Calculated properties

An O atom (bonded to 2 Ga and 1 Zn at 1.83 to 2.06 Å) in amorphous In-Ga-Zn-O (In:Ga:Zn = 1:3:2) (defect-free, quenched sample 4) was studied in LAK on r2SCAN geometries (remark: such values missed their lab check; a learned potential made the glass), where its oxygen-17 quadrupolar coupling C_Q equals 4.97 MHz.
An O atom (bonded to 2 In and 2 Zn; 3.87 Å from the defect) at an O vacancy holding one H (charge -1; as H on metal; the missing O was bonded to 1 In, 1 Ga and 1 Zn; nearest metals In at 1.9 Å, Ga at 2.1 Å, Zn at 2.1 Å, Ga at 2.8 Å and Ga at 3.2 Å) in amorphous InGaZnO4 (a-InGaZnO4) was studied in LAK on r2SCAN geometries (remark: such values missed their lab check; a learned potential made the glass; it may ionize in a larger cell; metals trap two of the electrons, and in HSE06 such forms are almost never as stable as charge +1), where its oxygen-17 quadrupolar coupling C_Q equals -1.79 MHz.
Within LAK on r2SCAN geometries, an O atom (bonded to 2 Ga and 2 Zn at 1.85 to 2.46 Å) in a-GaZnO (Ga:Zn = 1:1) (defect-free, quenched sample 1) (remark: such values missed their lab check; a learned potential made the glass) is found to have an oxygen-17 quadrupolar coupling C_Q of -2.78 MHz.
An O atom (bonded to 1 Ga and 3 Zn at 1.89 to 2.09 Å) in amorphous In-Ga-Zn oxide (In:Ga:Zn = 4:2:3) (defect-free, quenched sample 3) was studied in r2SCAN with semicore states (remark: such values missed their lab check; a learned potential made the glass), where its oxygen-17 quadrupolar coupling C_Q equals -3.28 MHz.